Calculated properties

## SiBr3I adsorbed on Si-terminated TaSi2(10-12)
rev-vdW-DF2 results
remark: this method missed its lab check on binding energies
ΔG of adsorption at 200 °C and a pressure of 10 Pa, harmonic adsorbate model: 0.75 eV
ΔG of adsorption at 300 °C and a pressure of 10 Pa, harmonic adsorbate model: 1.01 eV
ΔG of adsorption at 400 °C and a pressure of 10 Pa, harmonic adsorbate model: 1.27 eV

## CH3NC(CH3)NCH2 on the mixed aluminum/nickel-terminated NiAl (110) surface
r2SCAN+rVV10//rev-vdW-DF2 results
remark: the same calculation in rev-vdW-DF2 missed its lab check on binding energies
ΔG of adsorption at 200 °C and a pressure of 10 Pa, harmonic adsorbate model: -1.22 eV
ΔG of adsorption at 300 °C and a pressure of 10 Pa, harmonic adsorbate model: -0.92 eV
ΔG of adsorption at 400 °C and a pressure of 10 Pa, harmonic adsorbate model: -0.62 eV

## Al(CH3)ClF adsorbed on Al/Ir-terminated IrAl(110)
RPBE//rev-vdW-DF2 results
remark: the same calculation in rev-vdW-DF2 missed its lab check on binding energies
ΔG of adsorption at 200 °C and a pressure of 10 Pa, harmonic adsorbate model: 0.23 eV
ΔG of adsorption at 300 °C and a pressure of 10 Pa, harmonic adsorbate model: 0.51 eV
ΔG of adsorption at 400 °C and a pressure of 10 Pa, harmonic adsorbate model: 0.79 eV

## Si-terminated TiSi(210) slab with SiBr3Cl adsorbed (bulk axes b < c < a)
r2SCAN+rVV10//rev-vdW-DF2 results
remark: the same calculation in rev-vdW-DF2 missed its lab check on binding energies
ΔG of adsorption at 200 °C and a pressure of 10 Pa, harmonic adsorbate model: 0.56 eV
ΔG of adsorption at 300 °C and a pressure of 10 Pa, harmonic adsorbate model: 0.82 eV
ΔG of adsorption at 400 °C and a pressure of 10 Pa, harmonic adsorbate model: 1.08 eV

## adsorbed TiF4 on Al-terminated Al3Ti(110)
r2SCAN+rVV10//rev-vdW-DF2 results
remark: the same calculation in rev-vdW-DF2 missed its lab check on binding energies
ΔG of adsorption at 200 °C and a pressure of 10 Pa, harmonic adsorbate model: -1.33 eV
ΔG of adsorption at 300 °C and a pressure of 10 Pa, harmonic adsorbate model: -1.06 eV
ΔG of adsorption at 400 °C and a pressure of 10 Pa, harmonic adsorbate model: -0.79 eV

## BH2N(C(CH3)(NCH3))(CH3) adsorbed on Cu(111)
optB88-vdW//rev-vdW-DF2 results
remark: the same calculation in rev-vdW-DF2 missed its lab check on binding energies
ΔG of adsorption at 200 °C and a pressure of 10 Pa, harmonic adsorbate model: 0.27 eV
ΔG of adsorption at 300 °C and a pressure of 10 Pa, harmonic adsorbate model: 0.58 eV
ΔG of adsorption at 400 °C and a pressure of 10 Pa, harmonic adsorbate model: 0.88 eV

## CF3CHO adsorbed on Ir(211)
rev-vdW-DF2 results
remark: this method missed its lab check on binding energies
ΔG of adsorption at 200 °C and a pressure of 10 Pa, harmonic adsorbate model: -0.51 eV
ΔG of adsorption at 300 °C and a pressure of 10 Pa, harmonic adsorbate model: -0.23 eV
ΔG of adsorption at 400 °C and a pressure of 10 Pa, harmonic adsorbate model: 0.05 eV

## Si2Cl6 on Si-terminated tetragonal MoSi2(112)
r2SCAN+rVV10//rev-vdW-DF2 results
remark: the same calculation in rev-vdW-DF2 missed its lab check on binding energies
ΔG of adsorption at 200 °C and a pressure of 10 Pa, harmonic adsorbate model: 0.71 eV
ΔG of adsorption at 300 °C and a pressure of 10 Pa, harmonic adsorbate model: 0.97 eV
ΔG of adsorption at 400 °C and a pressure of 10 Pa, harmonic adsorbate model: 1.22 eV